First-principles data

When bromellite (BeO) is calculated with DFT-PBEsol, the top Γ-point phonon frequency ν_max with the long-range dipole-dipole (LO-TO) correction is 1083 cm⁻¹. Experiment gives it a zone-centre LO phonon of 1095 cm⁻¹ (wurtzite (bromellite), A1).
When double perovskite Ba2MgWO6 (#225) is calculated with DFT-r2SCAN, the top Γ-point phonon frequency ν_max with the long-range dipole-dipole (LO-TO) correction is 815 cm⁻¹.